Calculated properties

Within PET-MAD-S 1.6 (machine-learned potential), In₃AlP₂Sb₂ (space group Cm) is found to have an enthalpy of formation of -0.31 eV/atom. Ta₅W₄Co (space group P4/mmm) was studied in DFT (PBEsol), where its enthalpy of formation equals -0.10 eV/atom. Na₂LiRhH₆ (space group P-3m1) was studied in r2SCAN meta-GGA, where its enthalpy of formation equals -0.44 eV/atom. CaSn₂Se₃ (space group P-3m1) was studied in r2SCAN meta-GGA, where its enthalpy of formation equals -1.01 eV/atom. Within DFT (PBEsol), Fe₁₀CoPd (space group P-1) is found to have an enthalpy of formation of 0.04 eV/atom. Within PET-MAD-S 1.6 (machine-learned potential), CsMg₂Ca₂As₃ (space group Pmmm) is found to have an enthalpy of formation of -0.97 eV/atom. Within MACE-MPA-0 (machine-learned potential), A15 Cr₃Ru is found to have an enthalpy of formation of 0.09 eV/atom. Gd3ZrO (space group P-4m2) was studied in DFT (PBEsol), where its enthalpy of formation equals -1.15 eV/atom. DyRu₂BP (space group Cmcm) was studied in MACE-MPA-0 (machine-learned potential), where its enthalpy of formation equals -0.73 eV/atom. TaCo5 (space group Cmmm) (spins ferromagnetic) was studied in GAM (remark: doubtful: it includes the strain energy of another functional's geometry), where its enthalpy of formation equals 0.06 eV/atom. CsLaSTe (space group R3m) was studied in DFT (PBEsol), where its enthalpy of formation equals -1.67 eV/atom. Ca₂Ag (space group P-62m) was studied in PET-OMAD-S (machine-learned potential), where its enthalpy of formation equals -0.21 eV/atom.